Crystal & Method & Remark & Result \\
\hline
Ir(cyclo[CH2CH2CHCHCH2CHCHCH]) adsorbed on Al/Ir-terminated IrAl(110) & optB88-vdW//rev-vdW-DF2 & the same calculation in rev-vdW-DF2 missed its lab check & energy of formation from Ir(s), CH4(g) and H2(g) 7.41 eV \\
cyclo-C(CH2CH3)(O)CHCHCHCH_ads at the Rh(211) surface & r2SCAN+rVV10//rev-vdW-DF2 & the same calculation in rev-vdW-DF2 missed its lab check; the slab's lower magnetic state isn't used & formation energy relative to CH4(g), H2O(g) and H2(g) 6.08 eV \\